Calculated properties

Q: What does r²SCAN+rVV10 give for Ca₃PdPt₈ (#160)?
A: The enthalpy of formation is -0.8 eV/atom.

Q: What does r²SCAN+rVV10 give for K2Cu2SnTe4 (Ibam)?
A: The enthalpy of formation is -0.5 eV/atom.

Q: What does DFT (r2SCAN) give for NaCaLaRuO6 (Pc)?
A: The enthalpy of formation is -2.3 eV/atom.

Q: What does hybrid DFT (HSE06) give for wurtzite LiCl?
A: The enthalpy of formation is -2.0 eV/atom.
In the lab, LiCl (cubic, Fm-3m) shows a formation enthalpy of -408.8 kJ/mol (298 K).